Calculated properties

1. perovskite CaTiO3 with 2 Bi for Ca and 2 Sc for Ti in 8 formula units, one quasi-random cell, stress-free, space group P1, pseudocubic axes a ≤ b ≤ c: LDA (remark: not checked against measurements) lattice constant a 3.823 Å, unit-cell edge length b 3.828 Å, lattice constant c 3.836 Å, formula-unit volume 56.13 Å^3